DFT results

| crystal | space group | system | method | remark | result |
|---|---|---|---|---|---|
| Li3AuCl4 | R3m | - | PET-OMat-S (machine-learned potential) | without LO-TO splitting | highest-frequency Γ mode without LO–TO splitting 412 cm^-1 |
| Cd3Al3SbAs2Se3 | Cm | - | DFT-PBEsol | - | longitudinal wave speed cL in a polycrystal 4.311 km s⁻¹; S-wave velocity of the polycrystalline material 2.248 km s⁻¹; Debye temperature from elastic constants 252.2 K |
| Pt2TaS3Se3 | No. 156 | uniaxial ε_[1-100] = -2.4%, ε⊥ = 0 | optB86b-vdW | - | calculated bandgap 0.0 eV |
| AgCs3O2 | No. 72 | - | DFT-PBEsol | doubtful | orientationally averaged effective hole mass (harmonic average) 2.517 mₑ |
| In2TaNbO8 | P2 | +1.5% biaxial strain in the (010) plane | DFT-r2SCAN | - | static dielectric constant 19 |
| Pb3SnSe3S | Cm | - | DFT-PBEsol | - | average volume per atom 27 Å³ per atom |
| ZnMg4S4Se | No. 160 | - | DFT-r2SCAN | without LO-TO splitting | highest-frequency Γ mode without LO–TO splitting 406 cm^-1 |
| La2OTe2 | Ibam | - | DFT-HSE06 | - | ΔHf -2.5 eV atom⁻¹ |
| NiFe2Hf3 | No. 123 | uniaxial ε_[100] = +3%, ε⊥ = 0 | DFT-r2SCAN | - | average distance from each atom to its closest neighbor 2.738 Å; minimum first-shell distance around Fe 2.732 Å; distance from iron to the furthest atom in its first coordination sphere 2.737 Å |
| Zr3C2As | No. 194 | - | PET-OMat-S (machine-learned potential) | without LO-TO splitting | highest-frequency Γ mode without LO–TO splitting 560 cm^-1 |
| Zr4TiHf3N2 | No. 69 | - | PET-MAD-S 1.6 (machine-learned potential) | - | bulk elastic modulus 127 GPa |
| CoLaPoO6 | No. 149 | +3% equibiaxial strain in (0001) | DFT-HSE06 | - | calculated minimum direct energy gap 2.896 eV |
| AlCuPt2 | No. 123 | - | DFT (LDA) | - | DOS within ~0.2 eV of EF 0.184 states/eV per atom; Fermi-surface average of vF 5.876 10⁵ m/s |
| Hg2SrSi2 | No. 139 | - | PET-OMAD-S (machine-learned potential) | - | ΔHf -0.2 eV atom⁻¹ |
| B19 IrMo | - | -3% strain applied along the [001] axis | DFT-PBEsol | without LO-TO splitting | highest-frequency Γ mode without LO–TO splitting 249 cm^-1 |
| CdZn5SSe5 | Cm | +1.2% shear strain between [001] and [010] | DFT-PBEsol | doubtful | direction-averaged optical dielectric constant 7.149; direction-averaged n(0) 2.674 |
| Ti2CN | No. 156 | - | DFT-PBEsol | - | basal-plane resistivity due to electron-phonon scattering at 300 K 17.57 μΩ·cm; 300 K lattice-scattering resistivity along c 22.59 μΩ·cm; electron-phonon coupling strength λ 0.484; electronic mean free path ℓ at 300 K 6.411 nm |
| GaZn2SrSi | No. 107 | - | PET-OMat-S (machine-learned potential) | - | bulk elastic modulus 55 GPa |
| BiYO2I2 | No. 99 | +3% biaxial strain in (001), no Poisson relaxation | G0W0+BSE | - | refractive index at 589 nm including excitonic effects 2.527 |
| gallium tantalate | No. 65 | - | SG4 | - | bulk elastic modulus 204 GPa |
| As2Te5 | No. 12 | - | DFT (LDA) | - | DOS within ~0.2 eV of EF 0.172 states/eV per atom |
| orthorhombic lanthanum yttrium oxide | No. 62 | -1.2% equibiaxial strain in (001) | DFT-r2SCAN | - | elastic strain energy 3.292 meV atom⁻¹; direction-averaged in-plane stress σip (positive for tension) -2.918 GPa |
| Al2Co2LaB | No. 123 | - | DFT-r2SCAN | without LO-TO splitting | highest-frequency Γ mode without LO–TO splitting 539 cm^-1 |
| ZnK2Se2 | No. 72 | - | TM | - | average volume per atom 29 Å³ per atom |